HSE06+D3(BJ) gives mercurous iodide (HgI) in P6<sub>3</sub>mc, #186 (at 0.5 gigapascals) (remark: doubtful: it includes the strain energy of another functional's geometry) an enthalpy difference with respect to the I4/mmm structure of 373.7 meV per atom.